DFT results

| compound | symmetry | case | method | remark | result |
|---|---|---|---|---|---|
| (10-10) Ge3 Ir2 Ti3 surface | #189 | d_slab = 6.1 Å | HSE06 | - | calculated bandgap energy 0.00 eV |
| Heusler TiCu2Al | - | Ca-on-Ti substitution (Ca_Ti), site fraction 1/8 | r2SCAN | - | density of states within about 0.4 eV of the Fermi energy 0.347 states/eV per atom |
| (110) Ge4 Se1 Te3 surface | #13 | d_slab = 10.4 Å | PBEsol | doubtful: the cells may differ in a second way, such as a distortion that only some of them made, so their differences needn't come from the stated change | γ_surf 0.28 J/m2 |
| (110) Se3 Ta2 surface | #11 | d_slab = 8.9 Å | LDA | doubtful: it includes the strain energy of another functional's geometry | γ_surf 1.53 J/m2 |